DFT results

Cs4VCl6 (R-3c, No. 167) was studied in r2SCAN+rVV10, where its D_calc equals 3.53 g cm⁻³, its energy relative to the most stable decomposition products equals 34 meV/atom and its cohesive energy of the solid equals 3.64 eV/atom.